LDA run on B₂O₃-II (remark: doubtful: it includes the strain energy of another functional's geometry) finished: energy relative to the P3121 phase = -66.34 meV per atom